Within HSE06, an O vacancy with 2 of its neighboring O swapped for 2 N, near the a-HfO2/a-In2O3 interface (0.0 Å from interface 1 on the amorphous HfO2 side) (remark: one site in one model; a metastable level; involves a charge at which two N have bonded as N2 or its anion; the defect moves or rebonds away from this site; includes a wider rearrangement of the stack; an unsure charge correction; this method missed its lab check) is found to have a thermodynamic charge-state transition energy (+4/+3) measured from the valence band top of amorphous In2O3 of 1.79 eV.